Simulation summary

TaNb4CN4 (space group I4mm), (110) surface, 8.8 Å film / GGA-PBEsol / specific surface energy 1.44 J/m^2
Nb<sub>2</sub>WMo<sub>6</sub>(110) (space group C2/m), 8.4 Å film / r²SCAN / specific surface energy 3.30 J/m^2